First-principles data

| Crystal | Symmetry | System | Method | Result |
|---|---|---|---|---|
| ordered Sc0.5Ga0.5N | P-4m2, No. 115 | +4.5% axial strain in the [100] direction | GW (G0W0@PBEsol) | calculated smallest valence-to-conduction band gap at the same k-point 3.471 eV |
| InCuO | Cmme, No. 67 | - | GGA-PBEsol | average volume per atom 17.0 Å3/atom |
| BeAu2 | I4/mmm | - | GGA-PBE | average volume per atom 14.6 Å3/atom |
| SnSrHfTiO6 | Pmm2 | - | HSE06 | calculated band-gap energy 2.70 eV |
| Sn3S5Se | P3m1, No. 156 | - | GGA-PBE | effective mass of electrons 0.36 m_e |
| ordered ScSbS1.5Te1.5 | - | nanosheet | AM05 | E_vac − E_CBM 4.17 eV |
| Ta2NbC3 | P-3m1, No. 164 | - | rSCAN | enthalpy of formation -0.70 eV atom⁻¹ |
| gallium(III) arsenide (GaAs) | P63/mmc, No. 194 | - | PBEsol+SOC | N(E) within ~0.2 eV of EF 0.449 states/eV per atom |